SnMo3 (space group Pm-3n, cubic), cell parameters taken from Cr3Sn by v2-sregTM → density of states N(E) averaged over approximately E_F ± 0.2 eV 0.385 states/eV per atom
CuNi7N2 (space group P4/mmm, tetragonal) by PBEsol → density of states N(E) averaged over approximately E_F ± 0.2 eV 1.422 states/eV per atom, spin polarization around the Fermi energy -39.42 %, maximum local spin moment 0.635 μ_B
AgCu5 (space group R32), on the lattice of RhCu5 by r2SCAN → density of states N(E) averaged over approximately E_F ± 0.2 eV 0.306 states/eV per atom
TaB3 (space group R-3m) by TM → density of states N(E) averaged over approximately E_F ± 0.2 eV 0.083 states/eV per atom